First-principles data

cristobalite-type boron arsenate, (001)-plane biaxial strain: +1.5% by HSE06 -> calculated smallest direct gap 7.122 eV
YNiSb in F4̄3m, no. 216, (001)-plane biaxial strain: +3.6% by HSEsol -> calculated smallest direct gap 1.167 eV